Al2BAs3(11-20) surface (P3m1, No. 156), 7.7 Å thick
functional: GGA-PBEsol
computed energy band gap: 0.81 eV

CsTlBi2O4 (C2, No. 5)
functional: GGA-PBEsol
computed energy band gap: 2.27 eV

CuNiAl2 (P4/mmm, No. 123)
functional: LDA
computed energy band gap: 0.00 eV

Ti2BC(100) surface (P2_1/m, No. 11), 4.4 Å thick
functional: rev-vdW-DF2
computed energy band gap: 0.00 eV

4H-Ge (P63/mmc), (0001) surface, 13.4 Å film, hydrogen-capped
functional: HSEsol
computed energy band gap: 0.91 eV

orthorhombic tridymite (SiO2) (C222_1, No. 20), (110) surface plane, 13.2 Å thick
functional: HSE06@PBE
computed energy band gap: 3.47 eV
observed: bulk SiO2 (phase not stated): band gap = 9.0 eV (indirect)

Ca4Bi2S (Fmmm, No. 69)
functional: HSE06+D3(BJ)
computed energy band gap: 1.16 eV

Mg5Pb(10-10) surface (P-62m, No. 189), 9.6 Å thick
functional: LDA
computed energy band gap: 0.00 eV